compound, theory, remark, "energy change for attachment to the step from the lower terrace, relative to the terrace site [eV]"
isolated Al adatom at the A step of stepped Rh(111) (square microfacet), r²SCAN+rVV10, the slab's magnetism may be an artefact, -1.186
"In/Au(111) (single adatom, B step, triangular microfacet)", DFT (PBEsol), -, -0.510
a single Mg adatom at a close-packed step of W(110), RPBE, -, -0.519
"Zr/Cu(111) (single adatom, B step, triangular microfacet)", DFT (PBEsol), "the adatom is metastable, as it's lower once it enters or rearranges the surface", -1.167
isolated Au adatom at the A step of stepped Hf(0001) (square microfacet), DFT (PBEsol), -, -0.413
isolated Zn adatom at the A step of stepped Ru(0001) (square microfacet), DFT (PBEsol), -, -0.885
Fe monomer at a close-packed step on Nb(110), r²SCAN+rVV10, "the adatom is metastable, as it's lower once it enters or rearranges the surface; the slab's magnetism may be an artefact", -0.747
isolated Fe adatom at the A step of stepped Pd(111) (square microfacet), RPBE, "the adatom is metastable, as it's lower once it enters or rearranges the surface; the slab's magnetism may be an artefact", -0.865